Computed values

orthorhombic TiNbN2 (space group Pmma, No. 51) by r²SCAN => D(E) averaged from about 0.2 eV below to about 0.2 eV above EF 0.470 states/eV per atom
rhombohedral FrPtF6 (space group R-3m, No. 166) by vdW-DF-cx => D(E) averaged from about 0.2 eV below to about 0.2 eV above EF 1.643 states/eV per atom
tetragonal WAg2Cu (space group I4/mmm, No. 139) by GGA-PBEsol => D(E) averaged from about 0.2 eV below to about 0.2 eV above EF 0.817 states/eV per atom, Fermi velocity averaged over the Fermi surface 2.841 10⁵ m/s, Hill-averaged shear modulus GH 53.38 GPa, Hill-averaged Young's modulus 146.1 GPa, C11 211.3 GPa, C12 173.8 GPa
orthorhombic PdNiGeSi (space group Pmn2_1, No. 31) by r²SCAN (remark: doubtful) => D(E) averaged from about 0.2 eV below to about 0.2 eV above EF 0.251 states/eV per atom